Calculated properties

MnRh6Pd in #123; r²SCAN; nearest-neighbour Mn–Rh distance 2.67 angstrom; NN Rh–Rh separation 2.67 angstrom; nearest-neighbour Rh–Pd distance 2.69 angstrom
Pu3SnH in #221; r²SCAN; N(EF) including spin-orbit coupling 1.05 per eV per atom
LaMn4Si2 in #65; r²SCAN; average Bader volume of La 21.7 Å^3; average Bader volume of Mn 14.8 Å^3; average Bader volume of Si 21.7 Å^3
MgZnO2 in #166; r²SCAN; bandgap pressure coefficient αP 39.0 meV/GPa; computed band gap volume deformation potential -6.98 eV; computed V(∂Eg^dir/∂V) -7.54 eV; bulk modulus under hydrostatic loading 179 GPa
LaRhAuAl2 in #129; r²SCAN; absorptive part of the interband relative permittivity at 0.5 eV 65; absorptive part of the interband relative permittivity at 0.75 eV 46; absorptive part of the interband relative permittivity at 1 eV 43; absorptive part of the interband relative permittivity at 1.25 eV 30; absorptive part of the interband relative permittivity at 1.5 eV 22; absorptive part of the interband relative permittivity at 2 eV 16
In2GaAs3 in #119; r2SCAN+rVV10; hole effective mass mh* in the (001) plane 0.33 m_0; effective mass of holes in the c direction 0.41 m_0
CsRbGd2Te4 in #187; r2SCAN+rVV10; Gd-site μ_spin magnitude (incl. SOC) 7.00 μB
CuAu6Sn in #123; r²SCAN; small-sphere absorption in water over the 400–700 nm range 23 μm²/μm³; small-sphere absorption in water over the 700–1350 nm range 2.9 μm²/μm³
C18H10N2O2S2 in #9; HSE; computed minimum vertical gap between the valence and conduction bands 2.36 eV; computed band gap in the presence of spin-orbit coupling 2.35 eV
BaAu4In in #12; r²SCAN; lightness in the CIE L*a*b* color space 83; CIE a* 1; b* (CIELAB color) 6; metric chroma C*ab 6
KEu(SeO4)2 in P-1; r²SCAN; electric field gradient Vzz at K -1.93 ×10²¹ V/m²; quadrupole asymmetry parameter for potassium 0.82; K quadrupolar coupling constant CQ (absolute value) 2.82 MHz; highest pure quadrupole resonance frequency of potassium 1.56 MHz
CsTlSc2Br8 in #148; r2SCAN+rVV10; energy above the ground-state hull 120 meV/atom; cohesive energy 3.67 eV atom⁻¹; ρ 3.97 g cm⁻³; spin-orbit-corrected formation energy per atom -1.705 eV atom⁻¹